GGA-PBE predicts that scandium oxide (Sc₂O₃) (R3m) has an electron effective mass m* of 0.89 m₀.
GGA-PBEsol gives LaHfNO₂ (I2₁2₁2₁) an electron effective mass m* of 0.64 m₀.
AM05 gives GaAl₂BN₄ (Pm) an electron effective mass m* of 0.31 m₀.
PBE+D3(BJ) predicts that TiBr4 (C2/c) (+2.4% biaxial strain in the (001) plane) has an electron effective mass m* of 3.55 m₀.
WC+SOC gives cubic perovskite RbZnF3 (Pm-3m) (+0.5% biaxial strain in the (111) plane) an electron effective mass m* of 0.41 m₀.
revPBE predicts that potassium hexachloroniobate(V) (KNbCl₆) (I4̄m2) (remark: doubtful) has an electron effective mass m* of 1.61 m₀.
LDA predicts that Cd3Mg4S4Se3 (R3m) (-2.4% biaxial strain in the (11-20) plane) has an electron effective mass m* of 0.16 m₀.
PBE+D3(BJ) gives Cs₂AgBiIBr₅ (I4mm) (at a pressure of 6 GPa) an electron effective mass m* of 0.26 m₀.
GGA-PBEsol gives Ga5Al3N8 (Cm) an electron effective mass m* of 0.22 m₀.
GGA-PBE predicts that LaScAl2O6 (I-42m) (at 1.5 GPa) has an electron effective mass m* of 1.38 m₀.
PBE+D3(BJ) gives PbSiCl6 (C2) (+2.4% uniaxial strain along [100], other dimensions held) an electron effective mass m* of 1.79 m₀.
GFN1-xTB (tight binding) gives HfZrSi₄N₈ (Pm) (remark: doubtful) an electron effective mass m* of 5.65 m₀.